{"compound": "monoclinic Pd5Cu2Ag5", "space_group": "#12", "method": "r2SCAN meta-GGA", "mean Bader basin volume (Pd) [Å³]": 16.3, "mean Bader basin volume (Cu) [Å³]": 12.1, "mean Bader basin volume (Ag) [Å³]": 15.6}
{"compound": "triclinic PtTeBr2", "space_group": "#2", "method": "r²SCAN+rVV10", "mean Bader basin volume (Pt) [Å³]": 21.2, "mean Bader basin volume (Te) [Å³]": 23.9, "mean Bader basin volume (Br) [Å³]": 31.1}
{"compound": "hexagonal V3Sb2S6", "space_group": "#193", "method": "r2SCAN meta-GGA", "mean Bader basin volume (Sb) [Å³]": 32.4, "mean Bader basin volume (V) [Å³]": 9.1, "mean Bader basin volume (S) [Å³]": 21.7}
{"compound": "Y2Ni12As7", "space_group": "P-6", "method": "r2SCAN meta-GGA", "mean Bader basin volume (Y) [Å³]": 14.3, "mean Bader basin volume (Ni) [Å³]": 11.6, "mean Bader basin volume (As) [Å³]": 16.6}